Computed values

HSE06 run on triclinic MnTiF6 (manganese hexafluorotitanate) (space group P-1, triclinic) finished: mean atomic volume = 15.7 Å³/atom